DFT results

With DFT-HSE06, we obtain for CrMn2O5 in P-1 a theoretical band gap of 2.01 eV.

Calculations on RuB2 in Pmmn (face: (0 0 1)) with DFT-r2SCAN yield a surface energy of the lowest termination of (001) of 2.45 J/m² and a work function of the lowest termination of (001) of 4.85 eV.

Calculations on Ge4Te3Se in P2/c with a search for surface states (r2SCAN+rVV10) (remark: may differ on a face or cut of like energy; the crystal distorts in a learned potential; a narrow gap among heavy atoms, without spin-orbit coupling) yield a theoretical reach of empty surface states into the gap of 0.00 eV, a theoretical reach of filled surface states into the gap of 0.00 eV and a theoretical part of the gap that surface states fill of 0.00 eV.

Calculations on TaLiO2 in P63/mmc with DFT-HSE06 yield a theoretical least direct gap of 2.72 eV and a theoretical band gap with spin-orbit coupling of 2.48 eV.

With r2SCAN+rVV10, we obtain for SnCu2K2Te4 in Ibam a volume of 30.9 Å³ per atom.

With the study of doping limits (r2SCAN, against HSE06's band edges), we obtain for RhSnS in P21/c a n-type doping limit below the conduction-band bottom of -0.83 eV and a p-type doping limit above the valence-band top of -0.32 eV.

Calculations on Sc4BSe3 in Cmmm with r2SCAN+rVV10 yield a net magnetic moment of 0.00 μB per atom.

With DFT-r2SCAN, we obtain for Cd4Ag5Li(001) surface in P-1 a surface energy of 0.84 J/m².

Calculations on Zn12HfTi23O60 in Cm with DFT-r2SCAN yield a volume of 13.3 Å³ per atom.

Calculations on ScAgO2 in P63/mmc with DFT-HSE06 yield a net magnetic moment of 0.00 μB per atom.

With DFT-r2SCAN, we obtain for Ce4Sb3 in I-43d (remark: the magnetic order is undecided) a net magnetic moment of 0.99 μB per atom.

With DFT-r2SCAN, we obtain for MoYN3 in C2/c a net magnetic moment of 0.00 μB per atom.

With DFT-r2SCAN, we obtain for InAuNi(011) surface in Imma an adsorption energy of whole H2 in r2SCAN of -0.23 eV.

With RPBE, we obtain for the (0001) surface of Ti3VC2Sb2 in P3m1 an adsorption energy of N by RPBE of -0.77 eV.

With r2SCAN with independent particles and HSE06's gap, we obtain for MgCa4O5 in I4 (gap: HSE06, wavelength: 589, thickness: 500) a spread of the onset of absorption between polarisations of 0.02 eV, an absorption coefficient at 589 nm of 0.00 per μm, a limiting solar efficiency of a film 500 nm thick of 0.0 %, an electronic permittivity by independent particles of 3.27 and a Abbe number of 45.0.

With r2SCAN+rVV10, we obtain for Mg4Te3Se(100) surface in P-4m2 a semilocal electron affinity of 3.30 eV and a semilocal ionisation energy of 6.14 eV.